Simulation summary

Q: What does RPBE on rescaled r2SCAN geometries give for S trapped at a vacancy of N in WN [Pm-3m] (remark: not checked against measurements; the lowest interstitial has a host atom off its site, which may take a high barrier to reach; in the undisturbed crystal it would dissolve less, bind to vacancies more strongly and perhaps move faster)?
A: The log₁₀(N_vac/N_host) for a trapped S fraction of 0.5 at T = 100 °C is -45.2, the log₁₀(N_vac/N_host) for a trapped S fraction of 0.5 at T = 400 °C is -24.9 and the log₁₀(N_vac/N_host) for a trapped S fraction of 0.5 at T = 800 °C is -15.5.

Task: estimate the r2SCAN+rVV10 on rescaled r2SCAN geometries result for S trapped at a vacancy of Ni in Ni-Al compound Ni2Al3 [P-3m1, No. 164] (remark: not checked against measurements; the lowest interstitial has a host atom off its site, which may take a high barrier to reach; in the undisturbed crystal it would dissolve less, bind to vacancies more strongly and perhaps move faster).
Answer: log₁₀(N_vac/N_host) for a trapped S fraction of 0.5 at T = 100 °C -18.6, log₁₀(N_vac/N_host) for a trapped S fraction of 0.5 at T = 400 °C -10.2 and log₁₀(N_vac/N_host) for a trapped S fraction of 0.5 at T = 800 °C -6.3

Q: What does PBEsol on rescaled r2SCAN geometries give for S trapped at a vacancy of Ti in TiC [Fm-3m] (remark: not checked against measurements; the lowest interstitial has a host atom off its site, which may take a high barrier to reach; in the undisturbed crystal it would dissolve less, bind to vacancies much more strongly and perhaps move faster; the lone vacancy reconstructs, with host C displaced off the lattice sites)?
A: The log₁₀(N_vac/N_host) for a trapped S fraction of 0.5 at T = 100 °C is -44.1, the log₁₀(N_vac/N_host) for a trapped S fraction of 0.5 at T = 400 °C is -24.1 and the log₁₀(N_vac/N_host) for a trapped S fraction of 0.5 at T = 800 °C is -14.8.